Simulation summary

[HSE06 hybrid DFT] In2Ga2S3Se3 [C2], (100) surface, 9.5 Å film: calculated E_gap = 1.5 eV
[HSE06 hybrid DFT] monoclinic ordered In0.375Ga0.625P0.25As0.75 [Cm], Bi substitutional on As (site 2 of 6), substituted fraction x = 1/18 (remark: doubtful: the cell isn't fully relaxed): calculated largest eigenvalue gap in the neighborhood of the Fermi level = 0.539 eV, calculated E_LUMO − E_HOMO = 0.539 eV
[HSE06 hybrid DFT] Cd6STe5 [P3m1], neutral F interstitial, 36-atom cell: calculated largest eigenvalue gap in the neighborhood of the Fermi level = 1.549 eV, calculated E_LUMO − E_HOMO = 0.000 eV
[HSE06 hybrid DFT] rhombohedral Ag3BaTe3 [R-3], neutral vacant Te site, pure-element reservoirs, 28-atom supercell (remark: doubtful: it includes the strain energy of another functional's geometry): E_form = 0.1 eV
[DFT (PBEsol)] cubic ZnPtHfMg [F-43m], Al substitutional on Pt, 25% Al doping: electronic density of states near the Fermi level (within about 0.4 eV) = 0.337 states/eV per atom
[DFT-LDA] cubic Ni7Zr4Ge6 [Im-3m], neutral vacant Zr site, pure-element reservoirs, 34-atom supercell (remark: doubtful: it includes the strain energy of another functional's geometry): E_form = 3.4 eV
[GAM] tetragonal Au6NiMg [P4/mmm], neutral Au-on-Ni antisite, pure-element reservoirs, 32-atom supercell (remark: doubtful: it includes the strain energy of another functional's geometry): E_form = 0.0 eV
[r2SCAN meta-GGA] Ca3Mg5C16 [Fmmm]: formation energy = 0.1 eV atom⁻¹
[r2SCAN-L] monoclinic ordered CdSnP1.5Sb0.5 [C2]: formation energy = -0.1 eV atom⁻¹
[DFT (PBEsol)] CrPdAu2 [P4/mmm], neutral Au-on-Cr antisite, 32-atom cell: electronic density of states near the Fermi level (within about 0.4 eV) = 0.667 states/eV per atom, near-EF spin polarization = 76.54 %, total magnetic moment per cell = 28.27 μB, largest single-site spin moment (m_max) = 3.600 μB
[r2SCAN meta-GGA] hexagonal Zn3Zr [P63/mmc]: cell length a = 5.857 Å, unit-cell parameter c = 4.311 Å, D_calc = 7.452 g/cm3, avg. NN distance rNN = 2.707 Å, minimum nearest-neighbour distance = 2.674 Å
[DFT (PBEsol)] V7Ir [I4/mmm], neutral Ir vacancy, 32-atom cell: electronic density of states near the Fermi level (within about 0.4 eV) = 1.125 states/eV per atom
[r2SCAN+D3(BJ)-ATM+SOC] monoclinic Sc6Ge2PTe3 (010) surface [C2/m], 5.9 Å thick film: work function Φ = 4.0 eV
[rVV10] tetragonal SnTeS [P42mc]: compression modulus = 28 GPa
[DFT (PBEsol)] FeCo4Pt5 [Pmmm], (110) surface, 4.3 Å film: surface energy per unit area = 2.0 J/m2
[r2SCAN+D3(BJ)] trigonal ordered Cd0.75Hg0.25Te [P3m1], neutral vacant Cd site (site 3 of 3), cell size N_atoms = 32 (remark: doubtful: the moment doesn't fit the electron count, so bands are partly filled on this k-mesh): calculated largest eigenvalue gap in the neighborhood of the Fermi level = 0.654 eV, calculated E_LUMO − E_HOMO = 0.000 eV [experiment: Cd0.75Hg0.25Te (alloy, F-43m): optical gap 1.03 eV (film, electrodeposited, annealed at 300 C, optical absorption)]